DFT results

MgHgZn4Te6 (space group P3m1) by GGA-PBEsol => average volume per atom 29.8 Å3/atom
PtCo4Ni3 (space group Pmm2), +1% biaxial strain in the (010) plane by HISS => computed band gap 0.00 eV
Hg4Zn4Se7Te (space group P3m1) by r²SCAN => crystallographic density D_x 6.764 g/cm3, ⟨d_NN⟩ 2.542 Å, lattice parameter a 4.199 Å, c-axis lattice parameter 28.04 Å, average nearest-neighbor distance at the 4-coordinate Hg site 2.682 Å
wurtzite indium monoarsenide (space group P6_3mc), +3% axial strain along [0001] at fixed cross-section by GFN1-xTB (tight binding) => strain energy 6.952 meV atom⁻¹, uniaxial stress σ (positive in tension) 2.598 GPa
Li2NiBr5 (space group Cm), (010) plane strained biaxially by +0.8% by HSE => max. atomic spin moment m_s 0.997 μ_B
TaMo6Cr (space group C2/m), C2/m order by MACE-MPA-0 (machine-learned potential) => polycrystalline transverse sound velocity 3.104 km s⁻¹, θ_D^el 415.5 K
Ag8Ni (space group I4/mmm), (001) plane strained biaxially by -1.5% by HSE12 => average volume per atom 16.8 Å3/atom
WNi5PtCu5 (space group Cm), external pressure of 10 GPa by r²SCAN => lattice parameter a 10.88 Å, b lattice parameter 3.612 Å, c-axis lattice parameter 6.870 Å, crystallographic density D_x 12.19 g/cm3, ⟨d_NN⟩ 2.448 Å, shortest center-to-vertex distance in the Pt coordination polyhedron 2.521 Å